First-principles data

* Pd2Ag4Au3 in C2/m, no. 12: r2SCAN abs. cross section per particle volume (small sphere in water, 400–700 nm) 25 μm²/μm³, abs. cross section per particle volume (small sphere in water, 700–1350 nm) 4.6 μm²/μm³
* ScZn12 in I4/mmm, no. 139: r2SCAN Sc 3d PDOS per atom integrated over occupied states 2.4, centroid of the occupied Sc 3d PDOS (E_F = 0) -1.60 eV, Zn 3d PDOS per atom integrated over occupied states 10, centroid of the occupied Zn 3d PDOS (E_F = 0) -7.92 eV
* Ni3Rh2 in Immm, no. 71: r2SCAN Ni 3d PDOS per atom integrated over occupied states 8.7, centroid of the occupied Ni 3d PDOS (E_F = 0) -2.30 eV, Rh 4d PDOS per atom integrated over occupied states 8.3, centroid of the occupied Rh 4d PDOS (E_F = 0) -3.09 eV
* RbLuPo2 in R-3m, no. 166: r²SCAN+rVV10 average QTAIM atomic volume of Rb 30.1 Å3, average QTAIM atomic volume of Lu 17.0 Å3, average QTAIM atomic volume of Po 52.4 Å3